First-principles data

We ran r²SCAN+rVV10 on 1 Ti_Mg + 2 Li_Mg in 16-formula-unit rock-salt MgO (lowest-energy config. found, stress = 0, SG I4/mmm, pseudocubic a ≤ b ≤ c) (remark: not checked against measurements) and found that its a is 4.157 Å, its unit cell parameter b is 4.194 Å, its cell parameter along the c axis is 4.194 Å and its cell volume divided by the number of formula units is 18.28 Å3.
When gaseous ZnMe(GeH3) (name: (germyl)(methyl)zinc) is calculated with G0W0@ωB97X-D3(BJ)//ωB97X-D3(BJ), the E$_{B}$ of occupied level 1 (numbered from the HOMO, degenerate levels grouped) is 9.2 eV.
We ran r²SCAN+rVV10 on monolayer α-In$_{2}$Se$_{3}$-type Ga$_{2}$SSe$_{2}$ whose planes run Se, Ga, S, Ga, Se from the bottom (uniform polarization reversal at fixed lattice, at the transition state) (remark: not checked against measurements) and found that its longest Ga–Se bond distance at the 6-coordinate Ga site is 2.48 Å.
When the recoil ejection of O from the surface of bare amorphous InGaZnO4 (kick along the outward normal to the O atom, which has 2 O-Ga bonds to the surface and lies 0.38 Å below the highest atom, 1.16 nm² cell at 0 K) is calculated with r²SCAN molecular dynamics (remark: not checked against measurements; a learned potential made the glass), the estimated outward kinetic energy of the ejected O atom after a recoil of 7.416 eV is 0.57 eV and the estimated outward kinetic energy of the ejected O atom after a recoil of 9.022 eV is 2.40 eV.
We ran r2SCAN on an In atom (with a share of the trapped electrons; neighbours O at 2.14, 2.18, 2.25 and 2.38 Å; nearest metal In at 3.00 Å; 1.71 Å from the defect) at an O vacancy with one H 2.2 Å away (charge -1; as H on metal; the missing O was bonded to 2 In and 1 Zn; the metals nearest to the vacant site are Zn at 1.7 Å, In at 1.7 Å, In at 1.9 Å, Zn at 3.1 Å and Zn at 3.5 Å) in a-InZnO (In:Zn = 1:1) (remark: such values missed their lab check, which had only other elements; a learned potential made the glass; it may ionize in a larger cell; metals trap two of the electrons, and in HSE06 such forms are almost never as stable as charge +1) and found that its QCC C_Q for In-115 is -225 MHz and its EFG asymmetry parameter η is 0.45.
We ran r²SCAN+rVV10 on the reaction O-GaCl2* + H2O → O-GaCl(OH)* + HCl (co-reactant's ligand exchange; following O-H* + GaCl3 → O-GaCl2* + HCl; the grafted Ga is bonded to one O and one OH of the surface) on hydroxylated wurtzite ZnO(0001), with 5.6 bridging OH per nm² (1.08 nm² cell) (remark: not checked against measurements; the polar slab has an unscreened field; the reference surface relaxed to a lower form) and found that its E$_{ads}$ before reaction (negative = bound) is -1.20 eV, its ΔE$_{rxn}$ from the separated reactants to the separated products is 1.77 eV and its ΔE$_{rxn}$ from the separated reactants to the separated products, at the most favourable site found is 0.55 eV.
We ran r²SCAN+rVV10//rev-vdW-DF2 on the surface reaction CCHCH$_{2}$CHCCHCO_ads → CCHCH$_{2}$CHCCHC_ads + O_ads on single-crystal Pt(111) (remark: the same calculation in rev-vdW-DF2 missed its lab check) and found that its E$_{TS}$ − E$_{IS}$, with the adsorbed reactant as initial state is 2.72 eV.
When perovskite BaTiO$_{3}$ with 1 Bi and 1 Na both substituting for Ba per 8 formula units (lowest in energy of the arrangements tried, relaxed to σ$_{ij}$ = 0, Cm space group) is calculated with DD-PBE0 on r²SCAN+rVV10 geometries (remark: not checked against measurements; functionals give different space groups), the calculated energy band gap is 3.37 eV.
We ran r2SCAN on N interstitial at the Σ3 (111)[1-10] symmetric tilt grain boundary in CsCl-type IrAl (0.62 nm² per solute atom) (remark: not checked against measurements) and found that its lowest segregation energy relative to an interstitial site in bulk IrAl (negative = favored) is -2.29 eV.
When As substituted for Si at the coincidence heterointerface between (110)-oriented tetragonal MoSi$_{2}$ and (110)-oriented bcc Ta (area per solute 1.06 nm², surface cell ratio 3:7, relative rotation 24.7°, residual Ta strain 1.4% / -3.1%) is calculated with PBEsol (remark: not checked against measurements; an idealized interface, with no sites tried inside the Ta), the impurity segregation energy at the most favourable site with respect to a substitutional lattice site in bulk MoSi$_{2}$ (negative = exothermic) is -0.41 eV.
When a lanthanum dopant on a hafnium site next to a fluorine dopant on an oxygen site (La$_{Hf}$–F$_{O}$) in m-hafnium dioxide (most stable geometry for each charge state) is calculated with DD-r²SCAN (remark: the supercell may bias an open shell's anisotropy; not checked against measurements), the ∂E^f/∂ε$_{biax}$, (001) plane, tensile ε > 0, q = +1, E$_{F}$ = VBM is -207 meV/% and the slope of defect formation energy vs. tensile strain, uniaxial stress along [100], charge +1, Fermi level at the valence band edge is -14 meV/%.
When the Ru(10-10) surface carrying 13.1 adsorbed nitrogen atoms per nm², with no termination before adsorption (in-plane supercell area: 0.92 nm2) is calculated with r²SCAN+rVV10 (remark: a rebuilt layer, which a real surface needn't reach; r2SCAN+rVV10's magnetism here may be an artefact), the mean Bader charge on the unmodified surface, lifted Ru bonded to 3 added N is -0.04 e, the mean Bader charge after the modification, lifted surface Ru bonded to 3 N of the added atoms is 0.95 e, the pre-modification mean bond distance of intact back bonds to Ru for lifted surface Ru coordinated by 3 added N is 2.608 Å and the final (post-modification) average length of the surviving Ru–Ru back bonds of a lifted surface Ru that has gained 3 N from the added atoms is 2.698 Å.